Computed values

crystal	system	theory	remark	Ga 2p3/2 binding energy (referenced to the vacuum level of the adsorbate-free surface, calibrated to one measured line) [eV]
amorphous InGaZnO4 with a surface OH density of 6.9 nm⁻²	surface Ga atom (bonded to 3 O, and to O of the adsorbate; 1.1 Å below the adsorbate-free surface's top heavy atom) beside the adsorbed product of the step O-GaMe2* + H2O → O-GaMe(OH)* + CH4 (earlier: GaMe3 binds at O-H and loses Me as CH4), surface coverage 0.86 nm⁻²	PBEsol ΔSCF on r2SCAN+rVV10 geometries	its lab check passed, but had no case like this; one small patch, and a learned potential made the glass; the surface is metastable, as it has a lower form; its calibration, in a metal, may not carry over; the product may have lower forms	1122.28